Relaxed structures from a DFT study of Si3H8 adsorbed on Si-terminated NbSi2(10-12) precovered with 9.1 Cl per nm²

They can include metastable forms and reference structures, such as a clean host or a free molecule. Learned potentials proposed many of the starting structures, and made any amorphous part.

A slab (Cl14H8Nb27Si63), relaxed in rev-vdW-DF2 with the first 45 atoms held:
112
Lattice="14.3393 0 0 -4.658 10.7008 0 0 0 27.5" pbc="T T F"
Si 10.837 1.617 6
Si 6.56 2.243 6.037
Si -0.275 5.184 6
Si 9.787 5.81 6.037
Si 2.952 8.751 6
Si -1.325 9.377 6.037
Si 13.782 0.504 6.487
Si 2.67 4.071 6.487
Si 5.897 7.638 6.487
Nb 8.364 0.541 6.881
Si 4.105 1.081 6.863
Nb 11.592 4.108 6.881
Si 7.332 4.648 6.863
Nb 0.479 7.674 6.881
Si 10.559 8.215 6.863
Nb 0.284 2.986 7.313
Nb 3.511 6.553 7.313
Nb 6.738 10.12 7.313
Nb 1.702 0.082 7.744
Nb 4.929 3.648 7.744
Nb 8.156 7.215 7.744
Si 9.119 3.031 7.763
Si -1.993 6.598 7.763
Si 1.234 10.165 7.763
Si 12.238 1.901 8.138
Si 1.126 5.468 8.138
Si 4.353 9.035 8.138
Si 6.803 2.023 8.588
Si 2.526 2.649 8.626
Si 10.03 5.59 8.588
Si 5.753 6.216 8.626
Si -1.082 9.157 8.588
Si 8.981 9.783 8.626
Si 9.748 0.911 9.076
Si -1.364 4.478 9.076
Si 1.863 8.045 9.076
Nb 4.331 0.947 9.47
Si 0.071 1.487 9.451
Nb 7.558 4.514 9.47
Si 3.298 5.054 9.451
Nb 10.785 8.081 9.47
Si 6.525 8.621 9.451
Nb 10.589 3.393 9.901
Nb -0.523 6.96 9.901
Nb 2.704 10.526 9.901
Nb 12.004 0.492 10.278
Nb 0.892 4.074 10.31
Si 8.321 6.999 10.316
Nb 4.131 7.597 10.29
Si 5.087 3.438 10.371
Si -2.758 10.623 10.378
Si 8.218 2.282 10.674
Si 11.413 5.844 10.713
Si 0.321 9.425 10.706
Si 12.862 3.115 11.242
Si 5.986 5.968 11.225
Si 1.724 6.655 11.21
Si 9.182 9.55 11.177
Si 4.952 10.214 11.218
Si 2.629 2.423 11.322
Si -2.158 8.513 11.598
Si 5.694 1.299 11.696
Si 9.004 4.937 11.711
Nb 3.546 5.003 11.991
Si -0.754 5.419 12.002
Nb 6.765 8.52 11.977
Nb 0.232 1.358 12.062
Si 10.486 1.825 12.074
Si 2.479 9.023 12.119
Nb 9.826 7.37 12.403
Nb 3.407 0.103 12.643
Nb 6.596 3.716 12.563
Si 12.272 0.252 12.813
Nb 7.965 0.897 12.805
Nb 0.02 7.979 12.818
Si 4.441 7.989 12.845
Nb 11.253 4.396 13.01
Si 4.197 2.787 13.093
Si 7.531 6.391 13.112
Si -3.735 9.884 13.129
Si 1.262 5.049 13.212
Si 8.973 3.152 13.326
Si -2.214 6.805 13.456
Si 1.19 10.207 13.694
Si 12.593 2.303 13.934
Si 0.658 2.989 14.069
Cl 3.992 6.361 14.175
Si 6.191 9.341 14.25
Cl 6.743 2.192 14.717
Cl 9.706 8.714 14.739
Cl -1.422 9.098 14.713
Cl 3.485 1.65 14.807
Cl 6.83 5.325 14.818
Cl 0.987 6.637 14.822
Cl 9.298 0.011 14.898
Cl 9.765 3.806 15.17
Cl -2.077 5.636 15.289
Cl 1.499 9.923 15.766
Cl 12.307 1.547 15.912
Cl 0.877 3.08 16.145
Cl 6.639 8.631 16.137
H 9.224 6.494 16.613
H -1.83 7.918 17.603
H -3.571 9.61 17.711
Si 9.633 6.62 18.047
H 11.722 4.209 18.088
Si -3.098 8.314 18.288
H 9.46 3.465 18.553
Si 10.454 4.553 18.8
H 8.407 6.983 18.828
H -2.81 8.51 19.74
H 10.732 4.627 20.266

A slab (Cl14H8Nb27Si63), relaxed in rev-vdW-DF2 with the first 45 atoms held:
112
Lattice="14.3393 0 0 -4.658 10.7008 0 0 0 27.5" pbc="T T F"
Si 10.837 1.617 6
Si 6.56 2.243 6.037
Si -0.275 5.184 6
Si 9.787 5.81 6.037
Si 2.952 8.751 6
Si -1.325 9.377 6.037
Si 13.782 0.504 6.487
Si 2.67 4.071 6.487
Si 5.897 7.638 6.487
Nb 8.364 0.541 6.881
Si 4.105 1.081 6.863
Nb 11.592 4.108 6.881
Si 7.332 4.648 6.863
Nb 0.479 7.674 6.881
Si 10.559 8.215 6.863
Nb 0.284 2.986 7.313
Nb 3.511 6.553 7.313
Nb 6.738 10.12 7.313
Nb 1.702 0.082 7.744
Nb 4.929 3.648 7.744
Nb 8.156 7.215 7.744
Si 9.119 3.031 7.763
Si -1.993 6.598 7.763
Si 1.234 10.165 7.763
Si 12.238 1.901 8.138
Si 1.126 5.468 8.138
Si 4.353 9.035 8.138
Si 6.803 2.023 8.588
Si 2.526 2.649 8.626
Si 10.03 5.59 8.588
Si 5.753 6.216 8.626
Si -1.082 9.157 8.588
Si 8.981 9.783 8.626
Si 9.748 0.911 9.076
Si -1.364 4.478 9.076
Si 1.863 8.045 9.076
Nb 4.331 0.947 9.47
Si 0.071 1.487 9.451
Nb 7.558 4.514 9.47
Si 3.298 5.054 9.451
Nb 10.785 8.081 9.47
Si 6.525 8.621 9.451
Nb 10.589 3.393 9.901
Nb -0.523 6.96 9.901
Nb 2.704 10.526 9.901
Nb 12.005 0.491 10.278
Nb 0.888 4.078 10.305
Si 8.328 7.002 10.322
Nb 4.13 7.596 10.285
Si -2.779 10.591 10.343
Si 5.094 3.449 10.368
Si 8.223 2.281 10.681
Si 11.414 5.846 10.724
Si 0.313 9.423 10.697
Si 12.866 3.13 11.233
Si 5.991 5.971 11.226
Si 1.721 6.653 11.213
Si 9.197 9.552 11.199
Si 4.952 10.22 11.225
Si 2.612 2.455 11.316
Si 5.712 1.326 11.685
Si 8.998 4.935 11.711
Si -2.151 8.494 11.665
Nb 0.224 1.358 12.047
Nb 3.551 5.002 11.988
Si -0.78 5.455 12.022
Nb 6.766 8.521 11.974
Si 10.485 1.828 12.085
Si 2.47 9.03 12.113
Nb 3.402 0.188 12.434
Nb 9.835 7.371 12.425
Nb 6.597 3.724 12.562
Si 12.262 0.23 12.811
Nb 7.952 0.894 12.816
Nb 0.036 7.965 12.835
Si 4.435 7.998 12.832
Nb 11.24 4.404 13.003
Si 4.181 2.767 13.09
Si 7.539 6.395 13.116
Si -3.67 9.908 13.133
Si 1.264 4.986 13.187
Si 8.972 3.151 13.335
Si -2.232 6.845 13.623
Si 1.117 10.2 13.669
Si 12.585 2.287 13.885
Si 0.717 2.917 14.053
Cl 4.019 6.352 14.141
Si 6.178 9.328 14.251
Cl 3.502 1.464 14.744
Cl 6.727 2.202 14.719
Cl 9.685 8.775 14.728
Cl 6.827 5.34 14.82
Cl 1.073 6.584 14.789
Cl 4.602 10.671 14.913
Cl -1.479 8.432 15.008
Cl 9.735 3.858 15.17
Cl -1.918 5.313 15.227
Cl 1.363 9.96 15.758
Cl 12.279 1.618 15.887
Cl 0.931 2.966 16.127
Cl 6.651 8.634 16.138
H 3.898 4.245 16.178
H 3.459 7.696 16.827
Si 4.192 4.691 17.576
H 5.678 4.742 17.735
H 0.244 5.654 17.673
Si 3.233 6.797 18.002
H 0.283 7.979 18.377
H 3.649 3.662 18.513
Si 0.947 6.65 18.533
H 3.947 7.403 19.171
H 0.824 6.213 19.957

A slab (Cl14H8Nb27Si63), relaxed in rev-vdW-DF2 with the first 45 atoms held:
112
Lattice="14.3393 0 0 -4.658 10.7008 0 0 0 27.5" pbc="T T F"
Si 10.837 1.617 6
Si 6.56 2.243 6.037
Si -0.275 5.184 6
Si 9.787 5.81 6.037
Si 2.952 8.751 6
Si -1.325 9.377 6.037
Si 13.782 0.504 6.487
Si 2.67 4.071 6.487
Si 5.897 7.638 6.487
Nb 8.364 0.541 6.881
Si 4.105 1.081 6.863
Nb 11.592 4.108 6.881
Si 7.332 4.648 6.863
Nb 0.479 7.674 6.881
Si 10.559 8.215 6.863
Nb 0.284 2.986 7.313
Nb 3.511 6.553 7.313
Nb 6.738 10.12 7.313
Nb 1.702 0.082 7.744
Nb 4.929 3.648 7.744
Nb 8.156 7.215 7.744
Si 9.119 3.031 7.763
Si -1.993 6.598 7.763
Si 1.234 10.165 7.763
Si 12.238 1.901 8.138
Si 1.126 5.468 8.138
Si 4.353 9.035 8.138
Si 6.803 2.023 8.588
Si 2.526 2.649 8.626
Si 10.03 5.59 8.588
Si 5.753 6.216 8.626
Si -1.082 9.157 8.588
Si 8.981 9.783 8.626
Si 9.748 0.911 9.076
Si -1.364 4.478 9.076
Si 1.863 8.045 9.076
Nb 4.331 0.947 9.47
Si 0.071 1.487 9.451
Nb 7.558 4.514 9.47
Si 3.298 5.054 9.451
Nb 10.785 8.081 9.47
Si 6.525 8.621 9.451
Nb 10.589 3.393 9.901
Nb -0.523 6.96 9.901
Nb 2.704 10.526 9.901
Nb 12.012 0.502 10.328
Nb 0.891 4.049 10.324
Si 8.307 7.006 10.327
Nb 4.122 7.621 10.32
Si -2.809 10.593 10.338
Si 5.101 3.469 10.364
Si 8.207 2.296 10.724
Si 11.443 5.873 10.66
Si 0.303 9.456 10.689
Si 2.729 2.427 11.225
Si 12.838 3.075 11.223
Si 5.938 5.963 11.246
Si 1.753 6.646 11.209
Si 9.186 9.555 11.224
Si 4.963 10.239 11.271
Si 5.703 1.37 11.624
Si -2.158 8.457 11.651
Si 8.858 4.924 11.756
Nb 0.312 1.376 11.959
Nb 3.521 4.895 11.956
Nb 6.75 8.473 11.957
Si 2.529 8.945 12.044
Si -0.759 5.514 12.131
Si 10.35 1.9 12.167
Nb 9.816 7.322 12.443
Nb 3.366 0.158 12.466
Nb 6.564 3.683 12.623
Nb 11.202 4.533 12.844
Si 12.37 0.612 12.851
Nb 7.96 0.95 12.914
Si 1.211 4.258 12.867
Nb 0.088 8.03 12.858
Si 4.539 8.507 13.145
Si 7.423 6.415 13.244
Si 4.036 2.706 13.329
Si -3.717 9.911 13.258
Si 1.141 10.34 13.349
Si -2.242 6.93 13.693
Si 9.029 3.328 13.755
Si 12.315 2.594 14.017
Si 1.44 6.256 14.113
H 10.074 4.743 14.226
Cl 3.7 6.248 14.155
Cl 7.273 9.712 14.188
H 3.107 0.378 14.324
Cl 0.544 2.685 14.274
Cl 6.432 2.029 14.674
Cl 6.413 5.194 14.748
H 0.202 8.186 14.708
Si -0.889 9.589 14.827
Cl 8.968 7.066 14.889
Si 11.993 5.05 15.241
Cl 9.174 0.428 15.295
Cl -4.162 10.228 15.34
Cl 3.55 2.948 15.4
Si 4.303 9.032 15.432
H -0.973 4.824 15.75
H -0.022 10.275 15.849
Cl 8.935 3.42 15.896
Si -2.118 7.879 15.926
Cl 12.218 1.996 16.045
Cl 1.352 5.64 16.125
H 11.07 5.182 16.402
Cl 2.488 8.846 16.392
H -0.967 7.255 16.659
H -3.288 7.955 16.844
Cl 5.702 8.295 16.756

A slab (Cl14H8Nb27Si63), relaxed in rev-vdW-DF2 with the first 45 atoms held:
112
Lattice="14.3393 0 0 -4.658 10.7008 0 0 0 27.5" pbc="T T F"
Si 10.837 1.617 6
Si 6.56 2.243 6.037
Si -0.275 5.184 6
Si 9.787 5.81 6.037
Si 2.952 8.751 6
Si -1.325 9.377 6.037
Si 13.782 0.504 6.487
Si 2.67 4.071 6.487
Si 5.897 7.638 6.487
Nb 8.364 0.541 6.881
Si 4.105 1.081 6.863
Nb 11.592 4.108 6.881
Si 7.332 4.648 6.863
Nb 0.479 7.674 6.881
Si 10.559 8.215 6.863
Nb 0.284 2.986 7.313
Nb 3.511 6.553 7.313
Nb 6.738 10.12 7.313
Nb 1.702 0.082 7.744
Nb 4.929 3.648 7.744
Nb 8.156 7.215 7.744
Si 9.119 3.031 7.763
Si -1.993 6.598 7.763
Si 1.234 10.165 7.763
Si 12.238 1.901 8.138
Si 1.126 5.468 8.138
Si 4.353 9.035 8.138
Si 6.803 2.023 8.588
Si 2.526 2.649 8.626
Si 10.03 5.59 8.588
Si 5.753 6.216 8.626
Si -1.082 9.157 8.588
Si 8.981 9.783 8.626
Si 9.748 0.911 9.076
Si -1.364 4.478 9.076
Si 1.863 8.045 9.076
Nb 4.331 0.947 9.47
Si 0.071 1.487 9.451
Nb 7.558 4.514 9.47
Si 3.298 5.054 9.451
Nb 10.785 8.081 9.47
Si 6.525 8.621 9.451
Nb 10.589 3.393 9.901
Nb -0.523 6.96 9.901
Nb 2.704 10.526 9.901
Nb 12.005 0.491 10.279
Nb 0.888 4.078 10.303
Si 8.327 7.001 10.322
Nb 4.13 7.595 10.288
Si -2.778 10.592 10.342
Si 5.094 3.449 10.368
Si 8.223 2.281 10.681
Si 11.413 5.847 10.722
Si 0.314 9.422 10.697
Si 12.867 3.131 11.231
Si 5.99 5.97 11.228
Si 1.721 6.652 11.212
Si 9.197 9.553 11.197
Si 4.951 10.217 11.226
Si 2.611 2.457 11.317
Si 5.714 1.325 11.684
Si 8.997 4.935 11.711
Si -2.151 8.494 11.663
Nb 0.225 1.362 12.046
Nb 3.551 5.002 11.992
Si -0.781 5.454 12.017
Nb 6.765 8.52 11.975
Si 10.485 1.827 12.085
Si 2.472 9.029 12.115
Nb 3.403 0.189 12.434
Nb 9.832 7.372 12.422
Nb 6.598 3.723 12.563
Si 12.264 0.229 12.812
Nb 7.953 0.894 12.817
Nb 0.035 7.961 12.835
Si 4.436 7.988 12.838
Nb 11.24 4.402 13
Si 4.184 2.764 13.086
Si 7.538 6.393 13.119
Si -3.667 9.912 13.127
Si 1.26 5.013 13.191
Si 8.973 3.151 13.337
Si -2.236 6.84 13.613
Si 1.116 10.196 13.671
Si 12.589 2.286 13.879
Si 0.732 2.933 14.043
Cl 4.017 6.35 14.163
Si 6.183 9.333 14.25
Cl 3.507 1.467 14.747
Cl 6.729 2.199 14.718
Cl 9.674 8.782 14.708
Cl 6.83 5.337 14.827
Cl 1.067 6.588 14.802
Cl 4.607 10.676 14.912
Cl -1.492 8.424 14.997
Cl 9.739 3.861 15.17
Cl -1.897 5.292 15.21
Cl 1.36 9.952 15.76
Cl 12.301 1.64 15.889
Cl 0.959 3.008 16.116
Cl 6.663 8.649 16.14
H 10.156 6.838 16.954
H -2.721 10.273 17.049
H -0.494 7.135 17.734
H 9.305 10.287 17.779
Si -3.665 9.78 18.098
Si 10.692 7.432 18.221
H -1.494 5.09 18.58
Si -1.506 6.581 18.68
H 9.768 7.016 19.326
H -3.237 10.343 19.414
H -1.121 6.973 20.07

A slab (Cl14H8Nb27Si63), relaxed in rev-vdW-DF2 with the first 45 atoms held:
112
Lattice="14.3393 0 0 -4.658 10.7008 0 0 0 27.5" pbc="T T F"
Si 10.837 1.617 6
Si 6.56 2.243 6.037
Si -0.275 5.184 6
Si 9.787 5.81 6.037
Si 2.952 8.751 6
Si -1.325 9.377 6.037
Si 13.782 0.504 6.487
Si 2.67 4.071 6.487
Si 5.897 7.638 6.487
Nb 8.364 0.541 6.881
Si 4.105 1.081 6.863
Nb 11.592 4.108 6.881
Si 7.332 4.648 6.863
Nb 0.479 7.674 6.881
Si 10.559 8.215 6.863
Nb 0.284 2.986 7.313
Nb 3.511 6.553 7.313
Nb 6.738 10.12 7.313
Nb 1.702 0.082 7.744
Nb 4.929 3.648 7.744
Nb 8.156 7.215 7.744
Si 9.119 3.031 7.763
Si -1.993 6.598 7.763
Si 1.234 10.165 7.763
Si 12.238 1.901 8.138
Si 1.126 5.468 8.138
Si 4.353 9.035 8.138
Si 6.803 2.023 8.588
Si 2.526 2.649 8.626
Si 10.03 5.59 8.588
Si 5.753 6.216 8.626
Si -1.082 9.157 8.588
Si 8.981 9.783 8.626
Si 9.748 0.911 9.076
Si -1.364 4.478 9.076
Si 1.863 8.045 9.076
Nb 4.331 0.947 9.47
Si 0.071 1.487 9.451
Nb 7.558 4.514 9.47
Si 3.298 5.054 9.451
Nb 10.785 8.081 9.47
Si 6.525 8.621 9.451
Nb 10.589 3.393 9.901
Nb -0.523 6.96 9.901
Nb 2.704 10.526 9.901
Nb 12.019 0.505 10.324
Nb 0.886 4.052 10.297
Nb 4.128 7.593 10.261
Si -2.809 10.586 10.329
Si 5.096 3.487 10.371
Si 8.366 6.994 10.356
Si 8.225 2.294 10.694
Si 11.459 5.863 10.716
Si 0.294 9.443 10.703
Si 2.702 2.473 11.243
Si 5.965 5.948 11.2
Si 9.193 9.533 11.207
Si 4.976 10.23 11.233
Si 12.832 3.094 11.262
Si 1.709 6.632 11.265
Si 5.716 1.383 11.57
Si 8.911 4.861 11.677
Si -2.165 8.449 11.716
Nb 0.276 1.393 11.978
Nb 3.553 4.98 11.96
Nb 6.775 8.52 11.982
Si 10.392 1.837 12.119
Si 2.569 8.955 12.05
Si -0.635 5.412 12.198
Nb 3.365 0.226 12.436
Nb 6.606 3.665 12.608
Nb 9.847 7.282 12.576
Nb 7.942 0.898 12.806
Nb 11.152 4.491 12.829
Si 4.498 7.906 12.836
Si 1.332 4.091 12.917
Si 12.276 0.561 12.978
Nb 0.088 8.079 12.951
Si 7.422 6.343 13.104
Si -3.647 9.948 13.07
Si 4.063 2.806 13.305
Si 1.091 10.395 13.302
Si 9.076 3.132 13.678
Si -2.018 6.675 13.736
Cl 3.858 6.32 14.121
Si 6.305 9.55 14.226
H 3.274 0.591 14.324
Si 12.449 2.724 14.321
H -1.191 8.305 14.287
Cl 6.46 1.95 14.632
Cl 9.749 5.739 14.618
Cl 9.839 8.879 14.719
Si 0.363 3.066 14.831
Cl 6.62 5.22 14.766
Cl 4.45 10.503 14.889
Cl 1.209 7.447 15.012
Si -0.93 9.864 14.964
Cl 3.706 3.154 15.38
Cl 1.018 1.29 15.731
Cl 9.087 3.026 15.787
Cl -1.937 6.518 15.849
H -2.165 9.539 15.751
Cl 6.848 8.872 16.106
Cl 12.003 1.837 16.201
H 2.03 10.175 16.304
Cl 0.609 4.413 16.379
Si 0.601 10.224 16.732
H 4.942 0.895 17.245
H 0.651 7.306 18.099
Si 0.087 8.649 18.404
H -1.398 8.57 18.531
H 0.656 9.156 19.689

A slab (Cl14H8Nb27Si63), relaxed in rev-vdW-DF2 with the first 45 atoms held:
112
Lattice="14.3393 0 0 -4.658 10.7008 0 0 0 27.5" pbc="T T F"
Si 10.837 1.617 6
Si 6.56 2.243 6.037
Si -0.275 5.184 6
Si 9.787 5.81 6.037
Si 2.952 8.751 6
Si -1.325 9.377 6.037
Si 13.782 0.504 6.487
Si 2.67 4.071 6.487
Si 5.897 7.638 6.487
Nb 8.364 0.541 6.881
Si 4.105 1.081 6.863
Nb 11.592 4.108 6.881
Si 7.332 4.648 6.863
Nb 0.479 7.674 6.881
Si 10.559 8.215 6.863
Nb 0.284 2.986 7.313
Nb 3.511 6.553 7.313
Nb 6.738 10.12 7.313
Nb 1.702 0.082 7.744
Nb 4.929 3.648 7.744
Nb 8.156 7.215 7.744
Si 9.119 3.031 7.763
Si -1.993 6.598 7.763
Si 1.234 10.165 7.763
Si 12.238 1.901 8.138
Si 1.126 5.468 8.138
Si 4.353 9.035 8.138
Si 6.803 2.023 8.588
Si 2.526 2.649 8.626
Si 10.03 5.59 8.588
Si 5.754 6.216 8.626
Si -1.082 9.157 8.588
Si 8.981 9.783 8.626
Si 9.748 0.911 9.076
Si -1.364 4.478 9.076
Si 1.863 8.045 9.076
Nb 4.331 0.947 9.47
Si 0.071 1.487 9.451
Nb 7.558 4.514 9.47
Si 3.298 5.054 9.451
Nb 10.785 8.081 9.47
Si 6.526 8.621 9.451
Nb 10.59 3.393 9.901
Nb -0.523 6.96 9.901
Nb 2.704 10.526 9.901
Nb 12.005 0.491 10.279
Nb 0.888 4.078 10.303
Si 8.328 7.001 10.322
Nb 4.13 7.595 10.287
Si -2.778 10.592 10.342
Si 5.094 3.449 10.368
Si 8.223 2.281 10.681
Si 11.413 5.847 10.722
Si 0.313 9.422 10.697
Si 12.868 3.131 11.231
Si 5.99 5.97 11.228
Si 1.72 6.652 11.212
Si 9.197 9.553 11.197
Si 4.951 10.217 11.226
Si 2.611 2.457 11.318
Si 5.714 1.325 11.684
Si 8.997 4.935 11.711
Si -2.151 8.494 11.663
Nb 0.225 1.362 12.047
Nb 3.551 5.003 11.991
Si -0.781 5.455 12.017
Nb 6.766 8.52 11.974
Si 10.485 1.827 12.085
Si 2.472 9.029 12.115
Nb 3.403 0.189 12.433
Nb 9.832 7.372 12.422
Nb 6.598 3.723 12.563
Si 12.263 0.229 12.812
Nb 7.953 0.894 12.817
Nb 0.035 7.961 12.835
Si 4.436 7.988 12.838
Nb 11.24 4.402 13
Si 4.184 2.764 13.086
Si 7.538 6.393 13.119
Si -3.667 9.913 13.126
Si 1.26 5.014 13.191
Si 8.973 3.151 13.337
Si -2.236 6.84 13.613
Si 1.117 10.196 13.671
Si 12.589 2.286 13.879
Si 0.732 2.934 14.043
Cl 4.017 6.35 14.163
Si 6.183 9.332 14.25
Cl 3.507 1.467 14.747
Cl 6.729 2.199 14.719
Cl 9.675 8.782 14.708
Cl 6.829 5.337 14.827
Cl 1.068 6.589 14.802
Cl 4.607 10.676 14.912
Cl -1.492 8.423 14.996
Cl 9.739 3.862 15.17
Cl -1.897 5.292 15.21
Cl 1.36 9.951 15.76
Cl 12.301 1.642 15.889
Cl 0.959 3.008 16.116
Cl 6.665 8.65 16.14
H 10.15 6.845 16.965
H -2.722 10.277 17.035
H -0.497 7.131 17.726
H 9.31 10.299 17.785
Si -3.658 9.791 18.094
Si 10.693 7.444 18.227
H -1.501 5.096 18.59
Si -1.506 6.587 18.681
H 9.773 7.036 19.338
H -3.217 10.359 19.404
H -1.112 6.985 20.066
